DFT results

| Compound | Symmetry | Theory | Mean on-site interatomic force constant (IFC) for Sc [N/m] | Mean on-site interatomic force constant (IFC) for Sb [N/m] | Mean on-site interatomic force constant (IFC) for N [N/m] |
|---|---|---|---|---|---|
| hexagonal Sc4SbN3 | P63/mmc | r²SCAN | 200 | 113 | 176 |